HSE06 on r2SCAN geometries run on a-InGaZnO4, O atom (bonded to 4 In; 2.89 Å from the defect) at an O vacancy holding one H (charge +1; as H on metal; the missing O was bonded to 1 In, 1 Ga and 1 Zn; nearest metals In at 1.9 Å, Ga at 2.3 Å, Zn at 2.4 Å, In at 2.8 Å and In at 3.4 Å) (remark: such values missed their lab check; a learned potential made the glass) finished: C_Q (e²qQ/h) of ¹⁷O = 3.71 MHz